DFT results

pristine Mo(110), reaction [C6H6N]* + Mo(NtBu)2(NMe2)2 → NMe2* + [C6H6N]Mo(NtBu)2(NMe2)* (Mo(NtBu)2(NMe2)2 = bis(tert-butylimido)bis(dimethylamido)molybdenum) at a full inhibitor layer of aniline (bound by aniline → C6H6N* + ½ H2; 2.6 per nm²), less one molecule per cell,, A = 1.54 nm², P = 10 Pa by transition-state theory on optB88-vdW//r2SCAN+rVV10 (remark: not checked against measurements; an unconfirmed saddle; the product can fall back, so it assumes a further step that takes 1 s; with estimated vibrations) -> log10 of the net rate per site in s⁻¹, ignoring competing reactions (150 °C) 3.3, log10 of the net rate per site in s⁻¹, ignoring competing reactions (250 °C) -1.0, log10 of the net rate per site in s⁻¹, ignoring competing reactions (350 °C) -3.9
amorphous Al₂O₃ with 7.2 OH/nm², reaction O-H* + AlMe2(OiPr) → O-AlMe(OiPr)* + CH4 (AlMe2(OiPr) = isopropoxodimethylaluminium) at a full inhibitor layer of bis(dimethylamino)dimethylsilane (bound by SiMe2(NMe2)2 + H* → SiC4H12N* + C2H7N; 1.8 per nm²), A = 1.11 nm², P = 10 Pa by transition-state theory on optB88-vdW//r2SCAN+rVV10 (remark: not checked against measurements; one patch of a glass that a learned potential made; the slab has a lower form; with estimated vibrations) -> log10 of the net rate per site in s⁻¹, ignoring competing reactions (150 °C) 1.3, log10 of the net rate per site in s⁻¹, ignoring competing reactions (250 °C) 3.5, log10 of the net rate per site in s⁻¹, ignoring competing reactions (350 °C) 3.7